| crystal | symmetry | system | method | remark | result |
|---|---|---|---|---|---|
| N vacancy near the SiO2/GaN interface, polar faces of GaN | - | 3.2 Å into the GaN from interface 2, the N face, (000-1), of GaN against SiO2, at a site bonded to 4 Ga, Fermi level at the VBM of GaN, against N2 molecules | HISS | one site in one model; not checked against measurements | defect formation energy in charge state +1 0.86 eV; defect formation energy in charge state 0 4.37 eV; defect formation energy in charge state -1 7.76 eV |
| a-Si3N4 (NH2 areal density = 4.3 nm⁻², NH areal density = 4.3 nm⁻²) | - | etch step (*N)SiF3 + HF(g) + NH3(g) → *NH + NH3(g) + SiF4(g) (HF breaking the last Si-N back bond, with NH3 as the proton's relay; once the site has reacted with 2 HF), Si site with initial Si-F bond lengths of 1.57, 1.58 and 1.59 Å and Si-N of 1.68 Å, cleavage of the 1.68 Å bond, 1.16 nm² surface cell | RPBE//r2SCAN+rVV10 | not checked against measurements; one patch of a glass that a learned potential made; one site of one small amorphous model; the reference surface relaxed to a lower form; the surface is metastable, as it has a lower form | co-adsorption energy of the two reactant molecules (negative if bound) -0.83 eV |
| the aqueous cleavage of the Si-N bond of SiH(OH)2-NHSiH3 (a cluster model of silicon nitride) by HF with H3PO4 | - | 3 further explicit waters, etchant at 1 mol/L, its parts already together, associative path | ωB97M-V/SMD//B3LYP-D4 | this method missed its lab check; no saddle was found, so a constrained structure stands in for it | Gibbs energy at 25 °C of the second transition state, where the silicon–nitrogen bond breaks, referenced to infinitely separated reactants -12.6 kJ/mol |
| 3C-SiC | F-43m | Fe on Si's site, 3C polytype, charge +1, spin 1/2, about D2d symmetry, nucleus: C with 4 Si at 1.89 Å, 4.74 Å from the atom with the most spin, mean of 8 alike | DD-PBE0 on HSE06 geometries | the ground state is unsure; may be spin-contaminated | isotropic HFCC for ¹³C -0.95 MHz; dipolar part of the ¹³C hyperfine interaction, (A∥ − A_iso)/2 -0.62 MHz; N↑ − N↓ in the atom's Voronoi cell -0.007 electrons |
| clean monoclinic ZrO2 (-111) surface | - | reaction AlMe2(OiPr) → AlMe(OiPr)* + Me* (dissociative adsorption), computational cell spanning 1.33 nm^2 | r2SCAN+rVV10 | not checked against measurements | adsorption energy prior to reaction (negative values indicate binding) -3.32 eV; ΔE from reactants at infinite separation to product -2.99 eV; reaction energy from the separated reactants to the product, at the best site found -3.14 eV |
| NH3-assisted Si(NHSiH3)(OH)2-NHSiH3 + H2O reaction (aqueous Si–N cleavage, silicon nitride cluster model) | - | with 3 extra explicit water molecules and 1 M etchant, via an associative route | PBE0-D3(BJ)/SMD//B3LYP-D4 | this method missed its lab check; ωB97M-V's Si-N barriers are far below those from measured etch rates | Gibbs energy of activation at 25 °C taken as the largest increase from the reactants or any preceding minimum 60.4 kJ/mol; log₁₀(k_TST/s⁻¹) per bond (25 °C, [etchant] = 1 M) 2.2 |
| m-hafnium oxide | - | Si_Hf–Sn_Hf pair, charge +1, spin 1/2, about C1 symmetry, nucleus: Hf with 7 O at 2.02 to 2.28 Å, 2.15 Å from the atom with the most spin | HSE | the isotropic part lacks core polarization | ¹⁷⁷Hf A-tensor eigenvalue of smallest magnitude -9.92 MHz; hafnium-177 hyperfine interaction tensor eigenvalue with the middle absolute value -13.0 MHz; ¹⁷⁷Hf principal hyperfine coupling constant (largest in magnitude) -13.3 MHz |
| C (carbon) | #227 | N_C–S_C pair, charge +2, spin 1/2, about C3v symmetry, nucleus: S with 3 C at 1.68 Å and 1 N at 1.98 Å, part of the defect, 1.98 Å from the atom with the most spin | HSE | - | ³³S nuclear quadrupole coupling constant 20.6 MHz; asymmetry of the EFG tensor 0.00; N↑ − N↓ in the atom's Voronoi cell 0.355 electrons; l = 0 projected spin population in the atom's PAW sphere 0.048 electrons; p-projected spin magnetization within the atom's PAW sphere 0.254 electrons; N_d↑ − N_d↓ in the atom's PAW sphere 0.010 electrons |
| aqueous cleavage of the B-O bond of BF2-OSi(OH)3 (a cluster model of borosilicate glass) by F⁻ with NH4⁺ | - | 3 additional explicit water molecules, 1 M preassociated etchant, associative pathway | r2SCAN-D4/SMD//B3LYP-D4 | this method missed its lab check | G(reactant complex) − G(separated reactants) at 25 °C 3.8 kJ/mol; free energy ΔG of the reaction intermediate referenced to infinitely separated reactants (adduct, 25 °C) -56.0 kJ/mol; Gibbs energy of the second transition state relative to the separated reactants (B-F forms, B-O breaks and H transfer, 25 °C) 22.9 kJ/mol; ΔG_PC relative to isolated reactants (T = 25 °C) -68.0 kJ/mol |
| aqueous conversion of [Y(H3SiO4)(OH)(H2O)6]⁺ (square antiprismatic, singlet, ligand bound by 1 O, protonated at O ×3) to [Y(H3SiO4)(OH)(H2O)5]⁺ (capped trigonal prismatic, singlet, ligand bound by 1 O, protonated at O ×3) | - | balanced by liquid water; ligand, in any protonation state: silicate | r2SCAN-D4/SMD//B3LYP-D4 with no outer waters | not checked against measurements | standard Gibbs energy change at 25 °C 2.1 kJ/mol |
| Ir growth on Ir(111) by thermal ALD with sequential exposures to Ir(hexafluoroacetylacetonate)(CO)2 and NH3 | - | doses: 10 Pa for 2 s then 100 Pa for 10 s, with 5 s purges, hfac: hexafluoroacetylacetonate | a mean-field microkinetic model on r2SCAN+rVV10//rev-vdW-DF2 (worse than guessing on published processes) | this model missed its lab check; the model has no sink for the precursor's carbon, so any that stays limits growth; no growth of Ir, with solid C favoured; that may be false, as this functional puts deposition too far uphill | net areal density of Ir atoms added per cycle at 100 °C 0.00 atoms/nm²; net areal density of Ir atoms added per cycle at 200 °C 0.00 atoms/nm² |
| WC (tungsten carbide) | #187 | interstitial Ge (Ge_i) diffusion | r²SCAN | - | Q_Bader(Ge), lowest-energy state -0.17 e; μ(Ge) in the lowest-energy state 0 μB; ground-state relaxation volume 15.4 Å³; closest Ge-C contact in the lowest-energy structure 1.99 angstrom; closest Ge-W contact in the lowest-energy structure 2.28 angstrom |
| Al2O3/GaN(0001) stack | - | Ga atom (bonded to 1 O at 1.93 Å and 3 N at 1.93 to 1.95 Å; bonded to the added O; 1.6 Å into the GaN from the interface at the N face (000-1) of GaN) at an N dangling bond (backed by three Ga) with O in place of the N (charge 0; 1.2 Å into the GaN from the interface at the N face (000-1) of GaN) in a stack | HSE06 ΔSCF | atoms' shifts narrowly missed their lab check; one small model of the interface; the glass has partly ordered | Ga 2p XPS peak shift towards higher binding energy from the mean peak position inside defect-free GaN 0.46 eV |
| first intermediate formed when F⁻ cleaves the Si-Si bond of Si(SiH3)(OH)2-SiH3 (a cluster model of silicon) in aqueous solution | - | 6 further explicit waters, etchant at 1 mol/L, associative path; at this point: adduct | B3LYP-D4/C-PCM | - | interatomic distance r(Si-Si) for the bond to the departing group 2.428 angstrom; new Si–F bond length 1.824 angstrom; entering group–reaction centre–leaving group bond angle 178 ° |
| SiH3N(CH3)2* → SiH2N(CH3)2* + H* on Co/Si-terminated CoSi(100) with 0.6 iPr-dad per nm² | - | 1.56 nm² cell, iPr-dad: 1,4-diisopropyl-1,4-diazabutadiene | RPBE//rev-vdW-DF2 | it may split as it lands; the top lies below the separated reactants or products | E_TS − E_IS, with the adsorbed reactant as initial state -0.20 eV |
| adsorbate-free Ni(111) | - | etch step SF6(g) → 3 F (each on 1 Ni) + SF3 (near the surface, with no covalent bond to it), where the SF3 is held as a cation (SF6 breaking its S-F bond), in-plane supercell area: 0.83 nm2 | rev-vdW-DF2//r2SCAN+rVV10 | not checked against measurements | pre-reaction adsorption energy, negative for a bound state -0.18 eV; reaction energy ΔE_r from the isolated reactants to the product -1.90 eV |